| Compound | Space group | Case | Theory | Remark | Marcus barrier height for electron trapping at the defect with charge +2 [eV] | ΔE_b for hole capture, q = +1 (classical, from potential energy curves along the configuration coordinate) [eV] | Marcus activation energy for hole capture by the defect in charge state +1 [eV] |
|---|---|---|---|---|---|---|---|
| 4H-SiC | No. 186 | complex formed by a C vacancy and H at an interstitial site, h configuration on the C sublattice, M(q = +2) = 1 μ_B, M(q = +1) = 0 μ_B, with the q = +1 state metastable | DD-r2SCAN | one charge is never the lowest (negative U); such barriers missed their lab check, and real ones can be far lower | 1.22 | 0.03 | 0.04 |
| ferroelectric orthorhombic HfO₂ | - | N substituting for O, at the O site with 3 Hf neighbors (average distance 2.10 Å), spin moment 1 μB in the +2 charge state and 0 μB in the +1 charge state, with the +2 charge state in a metastable structure | r2SCAN meta-GGA | from an extrapolated curve; such barriers missed their lab check, and real ones can be far lower | 1.67 | 0.04 | 0.05 |